First-principles data

formula, space group, theory, mean atomic volume [A^3/atom]
Ho6CoBi2, P-62m, r2SCAN+rVV10, 26.7